Calculated properties

According to rev-vdW-DF2, hydrogen adatom on iodine-precovered rhodium (111) (5.0 × 10¹⁴ I atoms/cm²) (cell cross-section 1.01 nm^2) has a smallest bond length between H of the adsorbate and Rh of the surface of 1.78 Å.